Ni2PTe2 [P63/mmc], sheet, 2 layers; r2SCAN+rVV10; density of states N(E) averaged over approximately E_F ± 0.2 eV: 0.494 states/eV per atom
TiNiGe₂ (100) [P4/nmm], 11.0 Å thick; AM05; density of states N(E) averaged over approximately E_F ± 0.2 eV: 0.742 states/eV per atom
VCo₂NiSi₅ (11-20) [P3m1], 7.5 Å thick; vdW-DF-C09; density of states N(E) averaged over approximately E_F ± 0.2 eV: 0.510 states/eV per atom
TiMoAl₄ (110) [Imma], 8.2 Å thick; PBEsol; density of states N(E) averaged over approximately E_F ± 0.2 eV: 0.774 states/eV per atom; max. atomic spin moment m_s: 0.000 μB
In₂AsSb (100) [P4/nmm], 5.7 Å thick; HSE06 (remark: doubtful); density of states N(E) averaged over approximately E_F ± 0.2 eV: 0.349 states/eV per atom
Ca3RhGa3Ge2 [P-62m]; optB88-vdW; density of states N(E) averaged over approximately E_F ± 0.2 eV: 0.566 states/eV per atom
Nb2CrRuN2 [P4mm]; PBEsol; density of states N(E) averaged over approximately E_F ± 0.2 eV: 0.749 states/eV per atom; isotropic shear modulus μ (Hill approximation): 157.3 GPa; Hill-averaged Young's modulus: 403.6 GPa; C11: 520.5 GPa; C12: 280.7 GPa; C13: 164.3 GPa
LaTi₂Ga₄ (100) [I4/mmm], 6.8 Å thick; PBEsol; density of states N(E) averaged over approximately E_F ± 0.2 eV: 1.159 states/eV per atom
MgPdGa (100) [I4mm], 8.1 Å thick; rMS-RPBEl; density of states N(E) averaged over approximately E_F ± 0.2 eV: 0.343 states/eV per atom
TiNbAu (001) [P4/nmm], 9.2 Å thick; LDA; density of states N(E) averaged over approximately E_F ± 0.2 eV: 1.204 states/eV per atom
La₄Pd₂Sn₅ (110) [C2/m], 8.6 Å thick; HSE06; density of states N(E) averaged over approximately E_F ± 0.2 eV: 0.444 states/eV per atom
SrMg₄Ga₂ (100) [Cmmm], 6.8 Å thick; HSE06; density of states N(E) averaged over approximately E_F ± 0.2 eV: 0.635 states/eV per atom